{"compound": "tetragonal Cr2B", "system": "under biaxial strain of -1% in the (001) plane", "method": "DFT (LDA)", "calculated bandgap energy [eV]": 0.00, "experiment": "unstrained Cr2B (tetragonal, I4/mcm): band gap = 0 eV (metallic, no gap)"}
{"compound": "MgC2", "space_group": "P4_2/mnm, No. 136", "system": "under biaxial strain of +0.75% in the (110) plane", "method": "GW (G₀W₀@r2SCAN)", "calculated bandgap energy [eV]": 4.67}
{"compound": "C6H12", "space_group": "P21/c", "method": "r2SCAN+D3(BJ)", "calculated bandgap energy [eV]": 7.15}
{"compound": "CoNb2O6", "space_group": "C2/m, No. 12", "method": "DFT-HSE06", "calculated bandgap energy [eV]": 4.15}
{"compound": "Pd4Te3SeBr8", "space_group": "Cm, No. 8", "system": "keeping the Pd4Te3SeI8 lattice", "method": "SOGGA11-X", "calculated bandgap energy [eV]": 2.67}
{"compound": "VNi6Si", "space_group": "P4/mmm, No. 123", "system": "uniaxially strained by +1.6% along [100], zero transverse strain", "method": "DFT-PBEsol", "calculated bandgap energy [eV]": 0.00}
{"compound": "InBN2", "space_group": "R3m, No. 160", "method": "QSGW", "calculated bandgap energy [eV]": 2.48}
{"compound": "C8H12S4", "space_group": "P-1, No. 2", "system": "at 1.5 GPa", "method": "HSE06+D3", "calculated bandgap energy [eV]": 2.59}
{"compound": "ScPt6Zn", "space_group": "P4/mmm, No. 123", "method": "DFT-HSE06", "calculated bandgap energy [eV]": 0.00}
{"compound": "Pd2CuSn", "space_group": "Fm-3m, No. 225", "method": "DFT-HSE06", "calculated bandgap energy [eV]": 0.00}
{"compound": "CoCu2Ti4", "space_group": "R-3m", "system": "on the lattice of CoCu2Al4", "method": "DFT-HSE06", "calculated bandgap energy [eV]": 0.00}
{"compound": "TlGaCl6", "space_group": "C2", "method": "GW (G₀W₀@HSE06)", "calculated bandgap energy [eV]": 4.92}